Calculated properties

- Al(CH₂CHCH₂)(N(CH₃)₂)/NiAl(110) (Al/Ni termination): rev-vdW-DF2 shortest interfacial Al–Ni bond, adsorbate Al to surface Ni 2.40 Å, shortest aluminum-aluminum bond from adsorbate to surface 2.73 Å, shortest interfacial N–Al bond, adsorbate N to surface Al 2.07 Å, Al-C bond length of the adsorbed species 2.03 Å, longest C-C bond length in the adsorbate 1.47 Å, Al-N bond length of the adsorbed species 1.95 Å